First-principles data

Q: What does r²SCAN give for Hf<sub>2</sub>Pt<sub>2</sub>CuZn in Ibam?
A: The interband contribution to ε<sub>2</sub> at 3 eV is 15 and the interband contribution to ε<sub>2</sub> at 5 eV is 9.9.